Calculated properties

ZrSSe (P3m1), two-dimensional (2D) nanosheet, 4-layer slab | PET-OMAD-S+D3(BJ) (machine-learned potential) | cleavage energy E$_{cl}$ 0.75 J/m^2
ordered Ga$_{0.5}$Al$_{0.5}$N(100) surface (Pmn2$_{1}$), 6.3 Å thin film | DFT (LDA) (remark: doubtful: it includes the strain energy of another functional's geometry) | surface energy γ 2.19 J/m^2